DFT results

BaPt2P [I41/amd], +4.5% biaxial strain in the (110) plane, other dimensions held; LDA; density of states within about 0.2 eV of the Fermi level: 0.341 states/eV per atom; energy relative to the unstrained cell: 71.21 meV/atom; mean in-plane stress, positive in tension: 9.024 GPa
NiPt<sub>2</sub>Si<sub>3</sub> [R3m, rhombohedral], biaxially strained by -3% in the (11-20) plane, cell otherwise fixed; r2SCAN; density of states within about 0.2 eV of the Fermi level: 0.367 states/eV per atom; energy relative to the unstrained cell: 34.60 meV/atom; mean in-plane stress, positive in tension: -13.03 GPa
Pt<sub>2</sub>Te<sub>3</sub> [R-3m, rhombohedral]; HSE06; density of states within about 0.2 eV of the Fermi level: 0.219 states/eV per atom
Pt4AgPdPb2 [I4/mmm]; PBEsol; density of states within about 0.2 eV of the Fermi level: 0.478 states/eV per atom
GeSiY [P6<sub>3</sub>/mmc, hexagonal]; WC (remark: doubtful); density of states within about 0.2 eV of the Fermi level: 0.501 states/eV per atom
FeMnS<sub>3</sub> [P2<sub>1</sub>/m, monoclinic]; r2SCAN; density of states within about 0.2 eV of the Fermi level: 0.492 states/eV per atom; spin polarisation near the Fermi level: -44.19 %; largest spin moment on one atom: 2.799 μB
Ni3AgSn2Sb [Cm], at 16 GPa; LAK; density of states within about 0.2 eV of the Fermi level: 0.345 states/eV per atom
Au<sub>4</sub>Cd<sub>3</sub>Ti<sub>2</sub> [P-3m1, trigonal]; LDA; density of states within about 0.2 eV of the Fermi level: 0.661 states/eV per atom
FeMnMoZn [F-43m, cubic], (001)-plane biaxial strain: -1.5%; MS2 (remark: doubtful); density of states within about 0.2 eV of the Fermi level: 0.574 states/eV per atom; mean Fermi velocity: 2.294 10⁵ m/s; spin polarisation near the Fermi level: -12.10 %; largest spin moment on one atom: 3.090 μB; energy relative to the unstrained cell: 0.742 meV/atom; mean in-plane stress, positive in tension: -0.117 GPa
Hf<sub>3</sub>O<sub>2</sub>Te<sub>2</sub>Zr [P3m1, trigonal]; PBEsol; density of states within about 0.2 eV of the Fermi level: 0.549 states/eV per atom; shear modulus (Hill average): 51.85 GPa; Young's modulus (Hill average): 137.7 GPa; elastic constant C11: 188.8 GPa; elastic constant C12: 97.88 GPa; elastic constant C13: 94.93 GPa
A15 AuNb<sub>3</sub>; PBEsol+SOC; density of states within about 0.2 eV of the Fermi level: 1.462 states/eV per atom
Cu<sub>4</sub>SbSn [P4mm, tetragonal]; OFR2; density of states within about 0.2 eV of the Fermi level: 0.291 states/eV per atom
B<sub>3</sub>Ta<sub>3</sub>W [R3m, rhombohedral]; r2SCAN+rVV10; density of states within about 0.2 eV of the Fermi level: 0.391 states/eV per atom
MoNbSe<sub>4</sub> [Cmm2, orthorhombic]; GFN1-xTB (tight binding) (remark: doubtful: it relaxed to a cell whose proportions differ from the given one's by over 8%); density of states within about 0.2 eV of the Fermi level: 0.771 states/eV per atom
InS [I4/mmm], at 0.5 GPa; PBEsol; density of states within about 0.2 eV of the Fermi level: 0.060 states/eV per atom
CuGa<sub>2</sub>Hf [Cmcm, orthorhombic]; PBEsol; density of states within about 0.2 eV of the Fermi level: 0.472 states/eV per atom
S<sub>6</sub>SnW<sub>2</sub> [P3m1, trigonal]; vdW-DF2; density of states within about 0.2 eV of the Fermi level: 0.064 states/eV per atom
Hf<sub>2</sub>NbSe<sub>2</sub>Te<sub>4</sub> [P3m1, trigonal], (0001)-plane biaxial strain: +3%; rev-vdW-DF2; density of states within about 0.2 eV of the Fermi level: 0.437 states/eV per atom; energy relative to the unstrained cell: 15.09 meV/atom; mean in-plane stress, positive in tension: 2.789 GPa
CoFeMn<sub>2</sub> [Imm2, orthorhombic]; SOGGA; density of states within about 0.2 eV of the Fermi level: 1.229 states/eV per atom; mean Fermi velocity: 2.224 10⁵ m/s; spin polarisation near the Fermi level: 35.43 %; largest spin moment on one atom: 2.099 μB
TeTi<sub>7</sub> [Fm-3m, cubic]; LDA; density of states within about 0.2 eV of the Fermi level: 1.440 states/eV per atom
Pd<sub>2</sub>PtV<sub>3</sub> [P4/mmm, tetragonal]; TPSS; density of states within about 0.2 eV of the Fermi level: 0.866 states/eV per atom
Ag<sub>7</sub>Ni<sub>2</sub> [I4/mmm, tetragonal], I4/mmm symmetry prior to optimization; r2SCAN; density of states within about 0.2 eV of the Fermi level: 0.529 states/eV per atom
Cu<sub>2</sub>GeLuP [I4mm, tetragonal]; PBEsol; density of states within about 0.2 eV of the Fermi level: 0.443 states/eV per atom
HfMoSi<sub>4</sub>Zr<sub>2</sub> [Pmmm, orthorhombic]; HSE06; density of states within about 0.2 eV of the Fermi level: 0.364 states/eV per atom
Ag<sub>2</sub>Si<sub>2</sub>Sr [I4/mmm, tetragonal], (001)-plane biaxial strain: +1%; optB88-vdW; density of states within about 0.2 eV of the Fermi level: 0.309 states/eV per atom; energy relative to the unstrained cell: 1.287 meV/atom; mean in-plane stress, positive in tension: 1.019 GPa
AsC<sub>2</sub>Mn<sub>4</sub>Ni [P-6m2, hexagonal]; BEEF-vdW; density of states within about 0.2 eV of the Fermi level: 0.596 states/eV per atom; spin polarisation near the Fermi level: -43.71 %; largest spin moment on one atom: 2.413 μB
AlRu<sub>2</sub>Y<sub>3</sub> [P4/mmm, tetragonal], using the Y<sub>3</sub>Ru<sub>2</sub>In cell parameters; HSE06; density of states within about 0.2 eV of the Fermi level: 0.455 states/eV per atom; shear modulus (Hill average): 45.59 GPa; Young's modulus (Hill average): 114.3 GPa; elastic constant C11: 168.9 GPa; elastic constant C12: 39.41 GPa; elastic constant C13: 48.32 GPa
Cr<sub>4</sub>TaTi [F-43m, cubic]; LDA; density of states within about 0.2 eV of the Fermi level: 0.659 states/eV per atom
MoV<sub>7</sub> [I4/mmm, tetragonal]; r2SCAN; density of states within about 0.2 eV of the Fermi level: 1.502 states/eV per atom
Ga<sub>2</sub>PdSc<sub>2</sub> [P4/mbm, tetragonal]; BEEF-vdW; density of states within about 0.2 eV of the Fermi level: 0.666 states/eV per atom
CuLa<sub>2</sub>Pd<sub>2</sub> [C2/m, monoclinic]; r2SCAN; density of states within about 0.2 eV of the Fermi level: 0.642 states/eV per atom
Ni<sub>2</sub>Ti<sub>3</sub>Zn [P4/mmm, tetragonal], shear strain of +1.5% between the [001] and [110] directions; PBEsol; density of states within about 0.2 eV of the Fermi level: 1.305 states/eV per atom; energy relative to the unstrained cell: 0.534 meV/atom; shear stress: 0.900 GPa